Task: estimate the DFT (LDA) result for Ru<sub>2</sub>RhCo<sub>2</sub>Al<sub>5</sub> (Pm) (remark: doubtful: it includes the strain energy of another functional's geometry).
Answer: energy of mixing from Ru3Co2Al5 and Rh3Co2Al5 in the P2/m structure -17.48 meV/atom

Q: What does DFT-PBEsol give for neutral antisite Si on the Al sublattice (Si<sub>Al</sub>) in SrAlSiN<sub>3</sub> (P2<sub>1</sub>) (48-atom simulation cell, with respect to the elemental phases)?
A: The defect formation energy is 2.41 eV.

Q: What does DFT-HSE06 give for a (100)-oriented surface of ordered In<sub>0.2</sub>Ga<sub>0.8</sub>Sb (I-4) (4.9-Å-thick slab)?
A: The computed band gap is 0.49 eV.

Task: estimate the WC result for MgMnF4 (C2/c).
Answer: net moment 0.83 μB/atom